| formula | system | theory | remark | result |
|---|---|---|---|---|
| interstitial-type O defect near the boundary of non-crystalline HfO₂ on non-crystalline InGaZn₄O₇ | in a-InGaZn₄O₇, 5.1 Å from interface 2, bonded to 2 Ga + 2 Zn for q = 0 and 2 Ga + 2 Zn for q = -2 | HSE06 hybrid DFT | one site in one model; a metastable level; the defect moves or rebonds away from this site; this method missed its lab check | (-1/-2) charge transition level above the a-InGaZn₄O₇ VBM 1.42 eV; (-1/-2) charge transition level below the CBM of amorphous InGaZn₄O₇ 1.05 eV; (-1/-2) charge transition level above the a-HfO₂ VBM 1.45 eV; (-1/-2) charge transition level below the CBM of amorphous HfO₂ 4.10 eV |
| interstitial-type In defect near the boundary of non-crystalline Al₂O₃ on non-crystalline InGaZn₄O₇ | 4.6 Å into the amorphous Al2O3 from interface 1, bonded to 5 O at charge +3, bonded to 1 Al + 3 O at charge +1 | r2SCAN meta-GGA | one site in one model; one charge is only metastable; includes a wider rearrangement of the stack; not converged with the cell's size; the same calculation in HSE06 missed its lab check | (+3/+2) charge transition level above the a-InGaZn₄O₇ VBM 2.54 eV; (+3/+1) charge transition level above the a-InGaZn₄O₇ VBM 1.93 eV |